crystal, case, functional, remark, result
Si(100)-2×1 fully covered by H–Si–Si–OH dimers with the same orientation along the row, "reaction O-H* + HfCl4 → O-HfCl3* + HCl at a full inhibitor layer of (dimethylamino)trimethylsilane (bound by SiMe3(NMe2) + H* → SiC3H9* + C2H7N; 3.4 per nm²), less one molecule per cell,, in-plane cell area 1.18 nm², pressure of the gas 10 Pa", transition-state theory on ωB97M-V//r2SCAN+rVV10, "not checked against measurements; from a constrained structure, not a true saddle; with estimated vibrations", "Ea(from adsorbed state, 250 °C) in the Arrhenius rate law 1.14 eV; log10 of the first-order rate constant for reaction of the adsorbed species, in s⁻¹, at 250 °C 2.1; log10 of the fraction of impinging molecules that react at 250 °C -4.5"
amorphous SiO₂ with 4.1 OH/nm², "reaction [C8H17O3P]H* + MoO2Cl2 → [C8H17O3P]MoO2Cl* + HCl at a full inhibitor layer of octylphosphonic acid (bound by OctPO3H2 + OH* → PC8H18O3* + H2O; 4.1 per nm²), in-plane cell area 1.45 nm², pressure of the gas 10 Pa", transition-state theory on ωB97M-V//r2SCAN+rVV10, not checked against measurements; an unconfirmed saddle; one patch of a glass that a learned potential made; the slab has a lower form; with estimated vibrations, "Ea(from adsorbed state, 400 °C) in the Arrhenius rate law 0.70 eV; log10 of the first-order rate constant for reaction of the adsorbed species, in s⁻¹, at 400 °C 6.3; log10 of the fraction of impinging molecules that react at 400 °C -7.3"
clean (110) facet of Mo, "reaction MoF6 → MoF4* + F* + F* at a full inhibitor layer of butylphosphonic acid (bound by BuPO3H2 → PC4H10O3* + ½ H2; 5.9 per nm²), in-plane cell area 1.54 nm², pressure of the gas 10 Pa", transition-state theory on optB88-vdW//r2SCAN+rVV10, "not checked against measurements; a higher saddle may lie on the way; an inhibitor lifts off the surface, over an unknown barrier; each molecule is taken to wait as the bound ion; from a constrained structure, not a true saddle; includes a rearrangement of the surface; the adsorbed precursor is ionized, so this holds only at about one per cell; the inhibitors move aside, over an unknown barrier; the top may be a constrained point on the way into the layer; with estimated vibrations", "Ea(from adsorbed state, 400 °C) in the Arrhenius rate law 3.22 eV; log10 of the first-order rate constant for reaction of the adsorbed species, in s⁻¹, at 400 °C -11.8; log10(r_fwd / s⁻¹) per site at 400 °C, reverse reaction neglected -13.1"
clean (0001) facet of Ru, "reaction Ru(tmm)(CO)3 → Ru(tmm)(CO)2* + CO* (Ru(tmm)(CO)3 = tricarbonyl(trimethylenemethane)ruthenium) at a full inhibitor layer of CF3C2H4SH (bound by CF3C2H4SH → C3H4SF3* + ½ H2; 5.7 per nm²), in-plane cell area 1.57 nm², pressure of the gas 10 Pa", transition-state theory on r2SCAN+rVV10, "not checked against measurements; from a constrained structure, not a true saddle; the inhibitors move aside, over an unknown barrier; with estimated vibrations", "Ea(from adsorbed state, 250 °C) in the Arrhenius rate law 5.61 eV; log10 of the first-order rate constant for reaction of the adsorbed species, in s⁻¹, at 250 °C -41.6; log10 of the fraction of impinging molecules that react at 250 °C -57.3"
bare TiN(100) surface, "reaction [C11H19O2]* + Ru(tmm)(CO)3 → [C11H19O2]Ru(tmm)(CO)2* + CO (Ru(tmm)(CO)3 = tricarbonyl(trimethylenemethane)ruthenium) at a full inhibitor layer of 2,2,6,6-tetramethyl-3,5-heptanedione (enol) (bound by Hthd → C11H19O2* + ½ H2; 1.7 per nm²), less one molecule per cell,, in-plane cell area 1.78 nm², pressure of the gas 10 Pa", transition-state theory on optB88-vdW//r2SCAN+rVV10, "not checked against measurements; a lower path may exist; a structure isn't fully relaxed; from a constrained structure, not a true saddle; its electronic state is in doubt; with estimated vibrations", "Ea(from adsorbed state, 250 °C) in the Arrhenius rate law 3.90 eV; log10 of the first-order rate constant for reaction of the adsorbed species, in s⁻¹, at 250 °C -24.5; log10 of the fraction of impinging molecules that react at 250 °C -31.2"
wurtzite-type CoO(0001) surface with a bridging OH coverage of 5.7 nm⁻² (model of the native oxide of Co), "reaction [C4H9S]* + Ru(tmm)(CO)3 → [C4H9S]Ru(tmm)(CO)2* + CO (Ru(tmm)(CO)3 = tricarbonyl(trimethylenemethane)ruthenium) at a full inhibitor layer of butanethiol (bound by BuSH + OH* → C4H9S* + H2O; 5.7 per nm²), in-plane cell area 1.40 nm², pressure of the gas 10 Pa", transition-state theory on HSE06-D3(BJ)//r2SCAN+rVV10, "not checked against measurements; from a constrained structure, not a true saddle; with estimated vibrations", "Ea(from adsorbed state, 250 °C) in the Arrhenius rate law 6.45 eV; log10 of the first-order rate constant for reaction of the adsorbed species, in s⁻¹, at 250 °C -49.1; log10 of the fraction of impinging molecules that react at 250 °C -64.5"
disordered RuO₂ adlayer on Ru(0001) with surface OH coverage of 3.8 per nm² (model of native RuOx on Ru), "reaction MoCl5 → MoCl4* + Cl* at a full inhibitor layer of acetylacetone (enol) (bound by Hacac + OH* → C5H7O2* + H2O; 2.5 per nm²), in-plane cell area 1.57 nm², pressure of the gas 10 Pa", transition-state theory on rev-vdW-DF2//r2SCAN+rVV10, not checked against measurements; its electronic state is in doubt; one patch of a glass that a learned potential made; with estimated vibrations, "Ea(from adsorbed state, 400 °C) in the Arrhenius rate law 0.74 eV; log10 of the first-order rate constant for reaction of the adsorbed species, in s⁻¹, at 400 °C 7.7; decadic logarithm of the reverse reaction rate constant, k in s⁻¹, at 400 °C 5.0; log10(r_fwd / s⁻¹) per site at 400 °C, reverse reaction neglected 3.8"
amorphous Al2O3 with 7.2 OH per nm², "reaction [C8H17O3P]H* + MoO2Cl2 → [C8H17O3P]MoO2Cl* + HCl at a full inhibitor layer of octylphosphonic acid (bound by OctPO3H2 → OctPO3H2*; 4.5 per nm²), less one molecule per cell,, 1.11 nm² cell, gas at 10 Pa", transition-state theory on rev-vdW-DF2//r2SCAN+rVV10, "not checked against measurements; from a constrained structure, not a true saddle; one patch of a glass that a learned potential made; the products lie above the transition state; the reference layer relaxed to a lower form; the slab has a lower form; with estimated vibrations", "Ea(from adsorbed state, 400 °C) in the Arrhenius rate law 0.50 eV; log10 of the first-order rate constant for reaction of the adsorbed species, in s⁻¹, at 400 °C 9.5; log10 of the fraction of impinging molecules that react at 400 °C -4.7"
"Si₀.₅Ge₀.₅(100) carrying OH on the Si and H on the Ge of each dimer, alternately on either side of the row", "reaction O-H* + Ru(tmm)(CO)3 → O-Ru(CO)3(tmm·H)* (Ru(tmm)(CO)3 = tricarbonyl(trimethylenemethane)ruthenium), in-plane cell area 1.22 nm², pressure of the gas 10 Pa", transition-state theory on HSE06-D3(BJ)//r2SCAN+rVV10, r2SCAN+rVV10 missed its lab check on sticking probabilities; a lower path may exist; one random arrangement of the alloy; the saddle covers only part of the step; the saddle may be that of another motion, "Ea(from adsorbed state, 250 °C) in the Arrhenius rate law 1.05 eV; log10 of the first-order rate constant for reaction of the adsorbed species, in s⁻¹, at 250 °C 1.9; decadic logarithm of the reverse reaction rate constant, k in s⁻¹, at 250 °C 2.9; log10(r_fwd / s⁻¹) per site at 250 °C, reverse reaction neglected -6.1"
amorphous HfO2 with 6.7 OH per nm², "reaction O-H* + Hf(NO3)4 → O-Hf(NO3)3* + HNO3 at a full inhibitor layer of aniline (bound by aniline + OH* → C6H6N* + H2O; 4.2 per nm²), less one molecule per cell,, 1.19 nm² cell, gas at 10 Pa", transition-state theory on rev-vdW-DF2//r2SCAN+rVV10, "not checked against measurements; from a constrained structure, not a true saddle; one patch of a glass that a learned potential made; with estimated vibrations", "Ea(from adsorbed state, 250 °C) in the Arrhenius rate law 0.57 eV; log10 of the first-order rate constant for reaction of the adsorbed species, in s⁻¹, at 250 °C 4.6; log10 of the fraction of impinging molecules that react at 250 °C -8.2"
"amorphous MoO₃, OH coverage 4.1 nm⁻² (native MoOx model)", "reaction Ru(EtCp)2 → C14H17Ru* + H* (by C-H scission; Ru(EtCp)2 = bis(ethylcyclopentadienyl)ruthenium) at a full inhibitor layer of butanethiol (bound by BuSH + OH* → C4H9S* + H2O; 4.1 per nm²), in-plane cell area 1.46 nm², pressure of the gas 10 Pa", transition-state theory on optB88-vdW//r2SCAN+rVV10, "not checked against measurements; a higher saddle may lie on the way; a surface atom is drawn up, over an unknown barrier; from a constrained structure, not a true saddle; its electronic state is in doubt; one patch of a glass that a learned potential made; with estimated vibrations", "Ea(from adsorbed state, 250 °C) in the Arrhenius rate law 2.54 eV; log10 of the first-order rate constant for reaction of the adsorbed species, in s⁻¹, at 250 °C -10.9; decadic logarithm of the reverse reaction rate constant, k in s⁻¹, at 250 °C 5.3; log10(r_fwd / s⁻¹) per site at 250 °C, reverse reaction neglected -14.5"
β-Si3N4(0001) with 6.0 OH and 6.0 NH per nm², "reaction O-H* + Ru(C6H6)(chd) → O-Ru(C6H6)(chd·H)* (Ru(C6H6)(chd) = (benzene)(1,3-cyclohexadiene)ruthenium), 1.50 nm² cell, gas at 10 Pa", transition-state theory on HSE06-D3(BJ)//r2SCAN+rVV10, r2SCAN+rVV10 missed its lab check on sticking probabilities; a lower path may exist; the saddle may be that of another motion; the slab has a lower form, "Ea(from adsorbed state, 250 °C) in the Arrhenius rate law 0.82 eV; log10 of the first-order rate constant for reaction of the adsorbed species, in s⁻¹, at 250 °C 4.6; decadic logarithm of the reverse reaction rate constant, k in s⁻¹, at 250 °C 12.0; log10(r_fwd / s⁻¹) per site at 250 °C, reverse reaction neglected -2.9"